Calculated properties

1. Sb4SiSe8 (space group F-43m): DFT (PBEsol) volume 28.5 Å³/atom